DFT results

Cd1 Hg4 S1 Se4 [I4̄m2] was studied in Stillinger-Weber (force field), where its K0 equals 55 GPa. As measured, SiO2 (amorphous) has a bulk modulus of 36 GPa (adiabatic). Within DFT (r2SCAN), SiO2 [C2/m] is found to have a K0 of 257 GPa. Within SevenNet-l3i5 (machine-learned potential), Mg4IrPdGe2 [P-6m2] is found to have a K0 of 87 GPa. Within PET-OMat-S (machine-learned potential), Ca3 Mg4 [P6₃/m] is found to have a K0 of 24 GPa. Within MACE-MPA-0 (machine-learned potential), Ge1 La1 N1 Ni1 [P4/nmm] is found to have a K0 of 94 GPa. Within PET-MAD-S 1.6 (machine-learned potential), Au1 Cu3 Ga4 Sc4 [Pm] is found to have a K0 of 94 GPa. As2 Hg1 [P3̄m1] was studied in DFT (PBEsol), where its K0 equals 41 GPa. TiNiSi [P-62m] was studied in SevenNet-0 (machine-learned potential), where its K0 equals 179 GPa. Within MEAM (force field), Fe4Pd5 [I4/mmm] (remark: doubtful: the cell is unstable against strain in DFT) is found to have a K0 of 170 GPa. Within Stillinger-Weber (force field), Cd2 Hg3 S5 Te1 Zn1 [P1] is found to have a K0 of 64 GPa. Within PET-OMat-S (machine-learned potential), V4Mo2MnFe [Pmm2] is found to have a K0 of 210 GPa. Within PET-MAD-S 1.6 (machine-learned potential), MgSc2Au [P4/mmm] is found to have a K0 of 76 GPa. Co1 Ti4 Zr1 [P4/mmm] was studied in DFT (PBEsol), where its K0 equals 126 GPa. Mg3 S4 Se2 Zn3 [Cm] was studied in DFT (PBEsol), where its K0 equals 62 GPa. B3 C5 Hf8 [I4/mmm] was studied in MACE-MPA-0 (machine-learned potential), where its K0 equals 226 GPa. Mo3 Ti1 [Immm] was studied in DFT (r2SCAN), where its K0 equals 226 GPa. Ge4 Nb2 Ta1 Ti3 [Amm2] was studied in PET-OMat-S (machine-learned potential), where its K0 equals 156 GPa. Within EAM (force field), Au1 Ni2 Pt3 [P4/mmm] is found to have a K0 of 203 GPa. Fe1 Ni4 Pt4 [I4/mmm] was studied in EAM (force field), where its K0 equals 201 GPa. Fe1 H6 Mg1 Rb2 [P3̄m1] was studied in DFT-LDA, where its K0 equals 25 GPa. Ga1 Pt4 Sc5 [P4/mmm] was studied in DFT (PBEsol), where its K0 equals 129 GPa. Within DFT (PBEsol), Sr2P2O7 [C2/m] is found to have a K0 of 81 GPa. Within PET-OMat-S (machine-learned potential), BaPb3Ca4Te8 [I4/mmm] is found to have a K0 of 36 GPa. Within PET-OMat-S (machine-learned potential), Al5 Ni2 Rh1 Ru2 [P4mm] is found to have a K0 of 176 GPa.